First-principles data

orthorhombic MnBa<sub>4</sub>O<sub>5</sub> [Pmmn] was studied in PBE, where its net magnetic moment equals 0.00 μB per atom.